Computed values

According to SevenNet-l3i5 (machine-learned potential), HfN (P-62m) (+3% (0001) biaxial strain) has an E_strain of 33.41 meV/atom and a ⟨σ_∥⟩ (tension positive) of 13.20 GPa. At the PET-OMAD-S (machine-learned potential) level, LiAgNaTaTe4 (P222) shows a lowest zone-centre optic mode frequency (negative when imaginary) of 15.76 1/cm. According to WC, TlBiS2 (R3m) has a formation energy per atom of -0.4 eV atom⁻¹. At the r2SCAN+rVV10 level, SnSb (R3m) shows a C33 of 32.25 GPa, a C44 of 12.30 GPa and a ν (Hill average) of 0.264.